{"compound": "Hf4MoC3N2", "space_group": "R-3m", "system": "neutral Hf vacancy (site 1 of 2), 30-atom cell, from the pure elements", "method": "r2SCAN meta-GGA", "formation energy [eV]": 5.17}
{"compound": "Cs3H2F", "space_group": "P-3m1, No. 164", "system": "neutral Cs-site vacancy (V_Cs) (next to 3 F and 3 H), 24-atom cell, μi = μi(pure element)", "method": "PET-OMat-S (machine-learned potential)", "formation energy [eV]": 2.19}
{"compound": "BaPdGeSi2", "space_group": "I4mm, No. 107", "system": "neutral Pd-site vacancy (V_Pd), 45-atom cell, μi = μi(pure element)", "method": "r2SCAN meta-GGA", "formation energy [eV]": 2.81}
{"compound": "WMo2C3", "space_group": "P-62m, No. 189", "system": "neutral Mo antisite on the W site (Mo_W), 36-atom cell, μi = μi(pure element)", "method": "SCAN+rVV10", "remark": "doubtful: it includes the strain energy of another functional's geometry", "formation energy [eV]": -0.07}
{"compound": "Ge7C", "space_group": "Imm2, No. 44", "system": "neutral Ge-site vacancy (V_Ge) (site 7 of 7), germanium-rich, 32 atoms/cell", "method": "HSE06 hybrid DFT", "remark": "doubtful: it includes the strain energy of another functional's geometry", "formation energy [eV]": 1.60}
{"compound": "PdCuSn4", "space_group": "Fmmm, No. 69", "system": "neutral Sn-site vacancy (V_Sn), 24-atom cell, μi = μi(pure element)", "method": "r2SCAN+D3(BJ)-ATM", "remark": "doubtful", "formation energy [eV]": 0.31}
{"compound": "CsTaP2O8", "space_group": "C2/m, No. 12", "system": "neutral P self-interstitial (P_i), 48-atom cell, μi = μi(pure element)", "method": "DFT (PBEsol)", "formation energy [eV]": 3.16}
{"compound": "Hf3Ta2NbN6", "space_group": "P3m1", "system": "neutral Nb-on-Hf antisite (site 2 of 3), 48-atom cell, from the pure elements", "method": "r2SCAN+SOC", "remark": "doubtful: it includes the strain energy of another functional's geometry", "formation energy [eV]": 1.02}
{"compound": "Pb4Sn3S5Se2", "space_group": "Cm, No. 8", "system": "neutral S antisite on the Pb site (S_Pb) (site 1 of 4), 42-atom cell, μi = μi(pure element)", "method": "HSE06 hybrid DFT", "remark": "doubtful: it includes the strain energy of another functional's geometry", "formation energy [eV]": 2.17}
{"compound": "Ca4Y3ScTe8", "space_group": "R-3m, No. 166", "system": "neutral Y self-interstitial (Y_i), 32-atom cell, μi = μi(pure element)", "method": "SCAN+rVV10", "remark": "doubtful: it includes the strain energy of another functional's geometry", "formation energy [eV]": 2.66}
{"compound": "Au2AgTe4", "space_group": "C2/c", "system": "neutral Au interstitial, 28-atom cell, from the pure elements", "method": "PET-OMAD-S (machine-learned potential)", "formation energy [eV]": 0.38}
{"compound": "CaMnGe2O7", "space_group": "C2, No. 5", "system": "neutral O-site vacancy (V_O) (site 2 of 4), 33-atom cell, μi = μi(pure element)", "method": "r2SCAN+rVV10", "formation energy [eV]": 3.73}
{"compound": "Zr4Nb2C3N3", "space_group": "C2/m, No. 12", "system": "neutral C-site vacancy (V_C) (site 2 of 2), 36-atom cell, μi = μi(pure element)", "method": "r2SCAN meta-GGA", "formation energy [eV]": 1.91}
{"compound": "LiZnBO3", "space_group": "P-1, No. 2", "system": "neutral Li self-interstitial (Li_i), 48-atom cell, μi = μi(pure element)", "method": "MACE-MPA-0 (machine-learned potential)", "formation energy [eV]": -1.29}
{"compound": "Ga3Al5As8", "space_group": "Pm, No. 6", "system": "neutral As-site vacancy (V_As) (site 8 of 8), 32-atom cell, μi = μi(pure element)", "method": "DFT-LDA", "remark": "doubtful: it includes the strain energy of another functional's geometry", "formation energy [eV]": 3.66}
{"compound": "FeSeS", "space_group": "P213, No. 198", "system": "neutral H interstitial (H_i), 24-atom cell, μi = μi(pure element)", "method": "DFT (PBEsol)", "formation energy [eV]": 1.09}
{"compound": "Zr2MnPt9", "space_group": "P4/mmm", "system": "neutral C interstitial, 24-atom cell, from the pure elements", "method": "SevenNet-0 (machine-learned potential)", "formation energy [eV]": 2.37}
{"compound": "ScGa4Al3N8", "space_group": "Cm, No. 8", "system": "neutral Al-site vacancy (V_Al) (site 1 of 3), 32-atom cell, μi = μi(pure element)", "method": "PET-OMat-S (machine-learned potential)", "remark": "doubtful: the cell, or its vacuum, may be too small for this result", "formation energy [eV]": 8.04}
{"compound": "Ta3Mo", "space_group": "P-1, No. 2", "system": "neutral Mo-site vacancy (V_Mo), tantalum-rich, 32 atoms/cell", "method": "HSE06 hybrid DFT", "remark": "doubtful: it includes the strain energy of another functional's geometry", "formation energy [eV]": 3.75}
{"compound": "MgZrGa2", "space_group": "P4/mmm, No. 123", "system": "neutral Mg antisite on the Ga site (Mg_Ga), 32-atom cell, μi = μi(pure element)", "method": "MACE-MPA-0 (machine-learned potential)", "formation energy [eV]": 0.82}
{"compound": "Ba2PtInO6", "space_group": "Fm-3m", "system": "neutral B interstitial, 30-atom cell, from the pure elements", "method": "MACE-MPA-0 (machine-learned potential)", "formation energy [eV]": -0.68}
{"compound": "RhPt2B", "space_group": "Pmmn, No. 59", "system": "neutral Rh-site vacancy (V_Rh), 32-atom cell, μi = μi(pure element)", "method": "HSE06 hybrid DFT", "remark": "doubtful: it includes the strain energy of another functional's geometry", "formation energy [eV]": 1.34}
{"compound": "Hf2Ti4In3", "space_group": "C2/m, No. 12", "system": "neutral In antisite on the Ti site (In_Ti) (next to 2 Hf, 4 In and 6 Ti), 27-atom cell, μi = μi(pure element)", "method": "HSE06 hybrid DFT", "remark": "doubtful: it includes the strain energy of another functional's geometry", "formation energy [eV]": -0.08}
{"compound": "NbTi3O8", "space_group": "Pmm2, No. 25", "system": "neutral Ti-site vacancy (V_Ti) (site 2 of 3), 24-atom cell, μi = μi(pure element)", "method": "r2SCAN meta-GGA", "remark": "doubtful: a missing or small moment may come from starting with too little spin, or none", "formation energy [eV]": 11.90}
{"compound": "Y8CP3S4", "space_group": "R-3m, No. 166", "system": "neutral S-site vacancy (V_S) (site 1 of 2), 32-atom cell, μi = μi(pure element)", "method": "r2SCAN meta-GGA", "formation energy [eV]": 4.96}
{"compound": "MnCu3Al4", "space_group": "P4/mmm, No. 123", "system": "neutral Cu-site vacancy (V_Cu) (next to 8 Al, 5 Cu and 1 Mn), 32-atom cell, μi = μi(pure element)", "method": "DFT (PBEsol)", "formation energy [eV]": 0.30}
{"compound": "NiAgAl3", "space_group": "P3m1, No. 156", "system": "neutral Ag antisite on the Ni site (Ag_Ni), 45-atom cell, μi = μi(pure element)", "method": "r2SCAN+rVV10", "formation energy [eV]": 1.87}
{"compound": "CsBi2Br7", "space_group": "P-1, No. 2", "system": "neutral Br self-interstitial (Br_i), 40-atom cell, μi = μi(pure element)", "method": "r2SCAN meta-GGA", "formation energy [eV]": 0.85}
{"compound": "Zr6MnS2", "space_group": "P31m", "system": "neutral Ar interstitial, 27-atom cell, from the pure elements", "method": "DFT (PBEsol)", "formation energy [eV]": 6.45}
{"compound": "In4GaAl2As7", "space_group": "Cm, No. 8", "system": "neutral As-site vacancy (V_As) (site 2 of 7), 42-atom cell, μi = μi(pure element)", "method": "HSE06 hybrid DFT", "remark": "doubtful: it includes the strain energy of another functional's geometry", "formation energy [eV]": 3.37}
{"compound": "Pd3AuP8", "space_group": "R-3, No. 148", "system": "neutral O interstitial (O_i), 24-atom cell, μi = μi(pure element)", "method": "BEEF-vdW", "remark": "doubtful: it includes the strain energy of another functional's geometry", "formation energy [eV]": -0.10}
{"compound": "Cs2PdCuCl6", "space_group": "I4/mmm", "system": "neutral Cl vacancy (next to 1 Cu and 1 Pd), 30-atom cell, from the pure elements", "method": "r2SCAN meta-GGA", "formation energy [eV]": 1.46}